Simulation summary

crystal, case, functional, remark, ¹⁷O a_iso [MHz], smallest-magnitude principal value of the ¹⁷O hyperfine tensor [MHz], intermediate-magnitude ¹⁷O A-tensor principal component [MHz], ¹⁷O hyperfine principal value (largest in magnitude) [MHz]
low-density a-InGaZnO4 (ρ = 4.75 g/cm³), "O atom (neighbours Ga at 1.82 Å (which has 3 O), Zn at 1.95 Å (4 O), In at 2.07 Å (4 O); 2.79 Å from the defect) at an O vacancy (charge +1; the missing O was bonded to 2 In and 1 Ga; nearest metals Ga at 1.7 Å, In at 2.3 Å, In at 2.3 Å, Ga at 3.3 Å and Zn at 3.3 Å)", HSE06 on r²SCAN geometries, not checked against measurements; a learned potential made the glass; this form is never the stable one in HSE06, -79.3, -70.8, -71.3, -95.9